First-principles data

Within PBE0, CaH2O2 (P-3m1) (-0.75% biaxial strain in the (0001) plane) is found to have a calculated minimum direct energy gap of 6.824 eV.
PdCdSi (#69) (1.5 GPa) was studied in DFT (PBEsol), where its maximum distance from Pd to its first-shell neighbors equals 2.740 Å and its dilatation ΔV/V equals -1.191 %.
HfZr2TiO8 (P-4m2) (at 16 GPa) was studied in GW (G0W0@PBEsol), where its calculated bandgap equals 4.1 eV.
Within DFT (PBEsol), orthorhombic Cu2GeSe3 is found to have a DOS near EF (about ±0.2 eV) of 0.153 states/eV per atom.